First-principles data

- 2D heterostructure ZrSe2/WSe2: r2SCAN+rVV10 with HSE06 band edges (remark: this method failed a lab check: barrier for holes) valence band lineup (bottom layer measured from the top layer) 0.710 eV
- IrGe on Ge(111): r²SCAN interface energy E_int 0.487 J/m²
- P0.7Si0.3O2.35/4H-SiC stack: r2SCAN with hybrid band edges (remark: a learned potential made the glass) valence-band offset ΔE_v (hole barrier) 1.81 eV
- Na4OI2 (001) on top of InP (110): r2SCAN+rVV10 W_sep 0.194 J/m², shortest interatomic distance across the interface 3.28 Å, interface dipole -0.472 eV
- Au3Co on top of SiO2: r2SCAN with HSE06 band edges (remark: a learned potential made the glass; doubtful) p-SBH 4.38 eV
- P-4m2 InGaSb2(100) [zincblende (110)] on Fm-3m NaF(100), fit 2: r2SCAN+rVV10 W_sep 0.184 J/m², shortest interatomic distance across the interface 2.29 Å, interface dipole 0.961 eV
- 2D heterostructure PtO2/InSe: r2SCAN+rVV10 with HSE06 band edges conduction band lineup (top layer measured from the bottom layer) -0.626 eV
- TiN (100) on top of KAs (001): r2SCAN+rVV10 shortest interatomic distance across the interface 2.77 Å, interface dipole 1.65 eV
- Ag (001) coating on MoC (10−10): r2SCAN+rVV10 W_sep 2.41 J/m², work of adhesion (capped at twice the metal surface energy) 2.41 J/m², equilibrium wetting angle θ_eq 30.5 °, interfacial distance 2.04 Å
- ZrS3 on ZrNCl: r2SCAN+rVV10 E_b 14.1 meV Å⁻², interlayer distance 3.36 Å, interface dipole 0.0251 eV
- Zn (0001)/SrO (100) interface: r2SCAN+rVV10 with HSE06 band edges (remark: this method failed a lab check: a barrier's change between two metals on one substrate) n-SBH 2.20 eV, p-SBH 2.57 eV
- Pm-3m LaMg(100) on P4mm BaTiO3(100): r2SCAN+rVV10 with HSE06 band edges (remark: this method failed a lab check: a barrier's change between two metals on one substrate) n-SBH 0.0952 eV, p-SBH 3.19 eV
- HfZr2N in C2221: r²SCAN bulk elastic modulus 149 GPa
- CuTe (001) on top of ZnTe (110): r2SCAN+rVV10 (remark: this method failed a lab check: work of separation) W_sep 0.188 J/m²
- RhF3 (01-12)/Nb2O5 (100) interface: r2SCAN+rVV10 with HSE06 band edges valence band lineup (film measured from the substrate) 0.767 eV, conduction band lineup (film measured from the substrate) -0.137 eV
- CsICl2 (12-32) on top of CuInSe2 (110): r2SCAN+rVV10 W_sep 0.226 J/m², shortest interatomic distance across the interface 2.69 Å, interface dipole -1.30 eV
- Fm-3m ErAs(100) on Fm-3m Cu(111), fit 3: r2SCAN+rVV10 W_sep 1.90 J/m², shortest interatomic distance across the interface 2.40 Å, V_CPD -0.861 eV
- Ru (0001) coating on CaSnO3 (001): r2SCAN+rVV10 interfacial distance 1.36 Å
- NiSi2 in Fm-3m: r²SCAN r2SCAN work of adhesion to Al(111) 1.60 J/m², specific interfacial energy in contact with aluminum (111) using the r2SCAN functional 0.47 J/m², W_ad/W_coh with Al(111) (r2SCAN) 0.85
- K2S (111)/Rb2S (111) interface: r2SCAN+rVV10 with HSE06 band edges valence band lineup (film measured from the substrate) -0.123 eV, conduction band lineup (film measured from the substrate) 0.272 eV
- RuAl (110) on top of CoSi2 (110): r2SCAN+rVV10 W_sep 4.51 J/m², shortest interatomic distance across the interface 2.40 Å, V_CPD -0.233 eV
- Ba3P4 (110)/AlInAs2 (100) [zincblende (110)] interface: r2SCAN+rVV10 with HSE06 band edges valence band lineup (film measured from the substrate) 0.436 eV, conduction band lineup (film measured from the substrate) 0.109 eV
- NdZn (110)/B (01-12) interface: r2SCAN+rVV10 with HSE06 band edges (remark: this method failed a lab check: a barrier's change between two metals on one substrate; 4f levels left out) n-SBH 1.31 eV, p-SBH 0.743 eV
- Pnma Ru2Si(001) on P63/mmc GaSe(0001): r2SCAN+rVV10 with HSE06 band edges (remark: this method failed a lab check: a barrier's change between two metals on one substrate) n-SBH 0.493 eV, p-SBH 1.30 eV
- LaMg (100) on top of CoAsS (010): r2SCAN+rVV10 (remark: this method failed a lab check: work of separation) W_sep 2.56 J/m²
- Li3NbO4 (100)/LaSeF (10-10) interface: r2SCAN+rVV10 with HSE06 band edges valence band lineup (film measured from the substrate) -2.21 eV, conduction band lineup (film measured from the substrate) 0.823 eV
- Ag (100) on top of tetragonal BaTiO3 (100): r2SCAN+rVV10 (remark: this method failed a lab check: work of separation) W_sep 1.14 J/m²
- Ti3AlC2 (0001) on top of InGaSb2 (100) [zincblende (110)]: r2SCAN+rVV10 (remark: this method failed a lab check: work of separation) W_sep 2.65 J/m²
- F-43m AlP(110) on R-3c Ga2O3(01-12): r2SCAN+rVV10 with HSE06 band edges valence band lineup (film measured from the substrate) 2.88 eV, conduction band lineup (film measured from the substrate) 0.509 eV
- AlP (110) on top of KLaO2 (10-14): r2SCAN+rVV10 W_sep 0.958 J/m², shortest interatomic distance across the interface 1.77 Å, interface dipole 3.30 eV
- yttrium hafnium nitride Y3HfN4 in Cmmm, #65: r2SCAN+rVV10 adhesion energy per unit area on Cu(001) calculated with r2SCAN+rVV10 2.21 J/m²
- BiPt on top of SiO2: r2SCAN with HSE06 band edges (remark: a learned potential made the glass; doubtful) p-SBH 5.34 eV